FeNaH3 (space group P63/mmc, no. 194), ↑↓↑↓ spin order
functional: hybrid DFT (HSE06)
net spin moment: 0.00 μB/atom

V2Ce (space group P6/mmm, no. 191), using the LuV2 cell parameters
functional: DFT (r2SCAN)
net spin moment: 0.37 μB/atom

Ag3Cr (space group I4/mmm, no. 139)
functional: DFT (PBEsol)
net spin moment: 0.00 μB/atom

Pt2Co4Fe2Mn (space group P3m1, no. 156), +1% biaxial strain parallel to (0001)
functional: HISS
remark: doubtful: the cells may be in different spin or electronic states, so their differences needn't come from the stated change
net spin moment: 2.15 μB/atom

MnV3O8 (space group Cm, no. 8)
functional: HISS
net spin moment: 0.50 μB/atom

Al3AgTi2 (space group P63/mmc, no. 194)
functional: DFT (r2SCAN)
net spin moment: 0.29 μB/atom

Mn2B2Ga (space group Cmmm)
functional: DFT (r2SCAN)
net spin moment: 0.72 μB/atom

full-Heusler AlCo2Mn, -0.75% biaxial strain parallel to (001)
functional: TASK
net spin moment: 1.25 μB/atom
experiment: unstrained AlCo2Mn (Fm-3m): saturation moment per atom = 1.01 μB (bulk)